## spinel Sc2ZnO4
rigid-ion Morse (force field) results
longitudinal acoustic velocity (polycrystalline average): 7.821 km s⁻¹
shear sound speed (polycrystalline): 4.154 km s⁻¹
Debye temperature from elastic constants: 606.3 K